First-principles data

monoclinic La1 O4 Ta1 (P2/c, No. 13) was studied in r²SCAN, where its average on-site harmonic force constant for lanthanum equals 203 N/m, its average on-site harmonic force constant for tantalum equals 572 N/m and its average on-site harmonic force constant for oxygen equals 209 N/m.
Within r²SCAN, triclinic Bi1 Gd3 O7 (P-1, No. 2) is found to have an average on-site harmonic force constant for gadolinium of 206 N/m, an average on-site harmonic force constant for bismuth of 470 N/m and an average on-site harmonic force constant for oxygen of 164 N/m.
Within r²SCAN, cubic Ag1 Cr4 Fe1 Se8 (F-43m, No. 216) is found to have an average on-site harmonic force constant for silver of 80 N/m, an average on-site harmonic force constant for iron of 124 N/m, an average on-site harmonic force constant for chromium of 153 N/m and an average on-site harmonic force constant for selenium of 129 N/m.
tetragonal Al2 Au1 Cu1 Te4 (I-4, No. 82) was studied in r2SCAN+rVV10, where its average on-site harmonic force constant for copper equals 65 N/m, its average on-site harmonic force constant for gold equals 55 N/m, its average on-site harmonic force constant for aluminum equals 134 N/m and its average on-site harmonic force constant for tellurium equals 133 N/m.
Within r2SCAN+rVV10, rhombohedral I2 La2 Te1 (R-3m, No. 166) is found to have an average on-site harmonic force constant for lanthanum of 91 N/m, an average on-site harmonic force constant for tellurium of 130 N/m and an average on-site harmonic force constant for iodine of 48 N/m.
monoclinic Ba5 O11 Ru2 (C2/c, No. 15) was studied in r²SCAN, where its average on-site harmonic force constant for barium equals 97 N/m, its average on-site harmonic force constant for ruthenium equals 563 N/m and its average on-site harmonic force constant for oxygen equals 165 N/m.
Within r²SCAN, skutterudite CoSb3 is found to have an average on-site harmonic force constant for cobalt of 204 N/m and an average on-site harmonic force constant for antimony of 148 N/m.
tetragonal As2 Hf3 Ni4 Sb2 (I-42m, No. 121) was studied in r²SCAN, where its average on-site harmonic force constant for hafnium equals 212 N/m, its average on-site harmonic force constant for nickel equals 149 N/m, its average on-site harmonic force constant for antimony equals 202 N/m and its average on-site harmonic force constant for arsenic equals 132 N/m.